compound	symmetry	case	functional	mean electron effective mass [m_e]
KSrAs	P4/nmm, tetragonal	on the lattice of KSrSb	AM05	0.18